DFT results

gas-phase dissociative electron attachment e⁻ + InMeF2 → InMeF + F⁻ by B2GP-PLYP-D3(BJ)//ωB97X-D3(BJ) (remark: not checked against measurements) => thermochemical threshold energy at 0 K 1.36 eV
electron-attachment-induced cleavage of vapor-phase CH2(SiH3)2 into neutral SiH3CH2SiH2 and the atomic hydrogen anion, parent molecule: 1,3-disilapropane by CCSD(T)//ωB97X-D3(BJ) (remark: not checked against measurements) => thermochemical threshold energy at 0 K 3.18 eV
the gas-phase ion-pair formation e⁻ + Zr(OMe)4(CO) → Zr(OMe)3(CO)⁺ + OCH3⁻ + e⁻ by PBE0-D3(BJ)//ωB97X-D3(BJ) (remark: not checked against measurements) => thermochemical threshold energy at 0 K 8.28 eV
gas-phase ion-pair formation e⁻ + PhCOOH → Ph⁺ + HOCO⁻ + e⁻, parent molecule: benzoic acid by PBE0-D3(BJ)//ωB97X-D3(BJ) (remark: not checked against measurements) => thermochemical threshold energy at 0 K 11.51 eV
the gas-phase ion-pair formation e⁻ + MgF(NH2) → MgF⁺ + NH2⁻ + e⁻ by r2SCAN-D4//ωB97X-D3(BJ) (remark: not checked against measurements) => thermochemical threshold energy at 0 K 10.65 eV
gas-phase dissociative electron attachment e⁻ + InH2(NHMe) → InH(NHMe)⁻ + H by ωB97M-V//ωB97X-D3(BJ) (remark: not checked against measurements) => thermochemical threshold energy at 0 K 1.52 eV
gas-phase dissociative ionization e⁻ + Si(OH)3(OEt) → Si(OH)2(OEt) + OH⁺ + 2 e⁻ by r2SCAN-D4//ωB97X-D3(BJ) (remark: not checked against measurements) => thermochemical threshold energy at 0 K 18.61 eV
process e⁻ + SiF(OSiH3) → SiF + SiH3O⁻ (dissociative attachment, gas phase) by PBE0-D3(BJ)//ωB97X-D3(BJ) (remark: not checked against measurements) => thermochemical threshold energy at 0 K 2.40 eV
dissociative electron capture by Cu(NH2) to form Cu + NH2⁻ in the gas phase by B2GP-PLYP-D3(BJ)//ωB97X-D3(BJ) (remark: not checked against measurements) => thermochemical threshold energy at 0 K 1.89 eV
gas-phase electron-impact dissociative ionization CoFCl2 + e⁻ → Cl⁺ + CoFCl + 2e⁻ by B2GP-PLYP-D3(BJ)//ωB97X-D3(BJ) (remark: not checked against measurements) => thermochemical threshold energy at 0 K 14.62 eV
electron-impact ion-pair formation from gas-phase TaO2(OH) yielding TaO2⁺ and OH⁻ by B2GP-PLYP-D3(BJ)//ωB97X-D3(BJ) (remark: not checked against measurements) => thermochemical threshold energy at 0 K 11.73 eV
gas-phase electron-impact dissociative ionization MnOBr2 + e⁻ → O⁺ + MnBr2 + 2e⁻ by CCSD(T)//ωB97X-D3(BJ) (remark: not checked against measurements; a large triples correction; spin-contaminated) => thermochemical threshold energy at 0 K 15.90 eV
gas-phase dissociative electron attachment e⁻ + ZnMe(vinyl) → Zn(vinyl) + CH3⁻ by ωB97M-V//ωB97X-D3(BJ) (remark: not checked against measurements) => thermochemical threshold energy at 0 K 3.17 eV
the gas-phase dissociative ionization e⁻ + Fe(CO)3(SMe2) → Fe(CO)2(SMe2)⁺ + CO + 2 e⁻ by r2SCAN-D4//ωB97X-D3(BJ) (remark: not checked against measurements; a ground state's spin is unsure) => thermochemical threshold energy at 0 K 8.43 eV
ZnH⁺ + OH + 2e⁻ channel in electron ionization of gas-phase ZnH(OH) by r2SCAN-D4//ωB97X-D3(BJ) (remark: not checked against measurements) => thermochemical threshold energy at 0 K 12.35 eV
electron-attachment-induced cleavage of vapor-phase MoSF2 into neutral MoF2 and the atomic sulfur anion by B2GP-PLYP-D3(BJ)//ωB97X-D3(BJ) (remark: not checked against measurements; spin-contaminated) => thermochemical threshold energy at 0 K 2.68 eV
gas-phase dissociative electron attachment e⁻ + SnH2Et → SnH2⁻ + C2H5 by ωB97M-V//ωB97X-D3(BJ) (remark: not checked against measurements) => thermochemical threshold energy at 0 K 0.41 eV
gas-phase dissociative ionization e⁻ + AcOnBu → CH3CH2CH2CHOC(O)CH3 + H⁺ + 2 e⁻, parent molecule: butyl acetate by B2GP-PLYP-D3(BJ)//ωB97X-D3(BJ) (remark: this method's mean absolute error is over its lab check's limit) => thermochemical threshold energy at 0 K 17.64 eV
the gas-phase dissociative ionization e⁻ + PO2(OH) → PO(OH) + O⁺ + 2 e⁻ by CCSD(T)//ωB97X-D3(BJ) (remark: not checked against measurements) => thermochemical threshold energy at 0 K 18.42 eV
dissociative attachment of a free electron to InCl(OH) (gas phase, products In(OH)⁻ and Cl) by PBE0-D3(BJ)//ωB97X-D3(BJ) (remark: not checked against measurements) => thermochemical threshold energy at 0 K 1.93 eV
dissociative attachment of a free electron to WH2Cl (gas phase, products WHCl⁻ and H) by r2SCAN-D4//ωB97X-D3(BJ) (remark: not checked against measurements) => thermochemical threshold energy at 0 K 1.56 eV
dissociative attachment of a free electron to SnFI2 (gas phase, products SnI2⁻ and F) by ωB97M-V//ωB97X-D3(BJ) (remark: not checked against measurements) => thermochemical threshold energy at 0 K 1.24 eV
gas-phase dissociative electron attachment e⁻ + SnCpCl3 → SnCl3⁻ + Cp by r2SCAN-D4//ωB97X-D3(BJ) (remark: not checked against measurements) => thermochemical threshold energy at 0 K -1.99 eV
gas-phase dissociative electron attachment e⁻ + BMe2(NEtMe) → BMe2⁻ + NEtMe by CCSD(T)//ωB97X-D3(BJ) (remark: not checked against measurements) => thermochemical threshold energy at 0 K 5.16 eV
gas-phase ion-pair formation e⁻ + InMeEt → InEt⁺ + CH3⁻ + e⁻ by CCSD(T)//ωB97X-D3(BJ) (remark: not checked against measurements) => thermochemical threshold energy at 0 K 8.03 eV
gas-phase dissociative electron attachment e⁻ + RhCp(CO)(py) → Rh(CO)(py) + Cp⁻, py: pyridine by ωB97M-V//ωB97X-D3(BJ) (remark: not checked against measurements) => thermochemical threshold energy at 0 K 1.19 eV
gas-phase dissociative ionization e⁻ + In(OMe) → In + OCH3⁺ (rearranged) + 2 e⁻ by CCSD(T)//ωB97X-D3(BJ) (remark: not checked against measurements) => thermochemical threshold energy at 0 K 10.61 eV
gas-phase dissociative electron attachment e⁻ + ZnEt(OEt) → ZnEt⁻ + OEt by B2GP-PLYP-D3(BJ)//ωB97X-D3(BJ) (remark: not checked against measurements; a structure keeps a stray imaginary mode) => thermochemical threshold energy at 0 K 2.96 eV
gas-phase dissociative ionization e⁻ + CH2=CMeCOOMe → CH3OC(O)CCH2⁺ (rearranged) + CH3 + 2 e⁻, parent molecule: methyl methacrylate by CCSD(T)//ωB97X-D3(BJ) => thermochemical threshold energy at 0 K 12.52 eV
the gas-phase dissociative electron attachment e⁻ + Ir(O)H → IrO + H⁻ by B2GP-PLYP-D3(BJ)//ωB97X-D3(BJ) (remark: not checked against measurements; a ground state's spin is unsure) => thermochemical threshold energy at 0 K 2.49 eV
electron-induced heterolytic cleavage of gas-phase MoCl into the Mo cation and the Cl anion by CCSD(T)//ωB97X-D3(BJ) (remark: not checked against measurements) => thermochemical threshold energy at 0 K 7.28 eV
electron-attachment-induced cleavage of vapor-phase P(O)H2 into neutral P(O)H and the atomic hydrogen anion by B2GP-PLYP-D3(BJ)//ωB97X-D3(BJ) (remark: not checked against measurements) => thermochemical threshold energy at 0 K 1.53 eV